Calculated properties

PBEsol run on SiO2(101) (α-cristobalite, 4.9 single silanols/nm²), band of the rock of CH3 bonded to Si (mixed with the motion of the slab's own bonds; the 3rd highest in wavenumber of 3 such; one mode per cell) at the reacting site before the step O-SiMe3* + AlCl3 → O-AlCl2* + SiMe3Cl (earlier: SiMe3(NMe2) binds at O-H and loses NMe2 as HNMe2), 1.6 nm² cell (remark: such values missed their lab check in r2SCAN+rVV10; less sure, as it couples to atoms that were held) finished: harmonic vibrational frequency = 640 cm-1